Computed values

HfAg3 (Pm-3m) by LDA -> C44 40.62 GPa, Poisson's ratio (Voigt–Reuss–Hill average) 0.423, speed of sound (longitudinal, polycrystalline) 3.733 km s⁻¹, transverse sound velocity vt of the polycrystalline aggregate 1.365 km s⁻¹, θD^el 177.9 K
CrSi2 (P6422), +2.4% uniaxial strain along [0001], other dimensions held by PBEsol -> me* 0.79 m₀ [measured: unstrained CrSi2 (C40, P6222): electron mass 20.2 m_e (density-of-states)]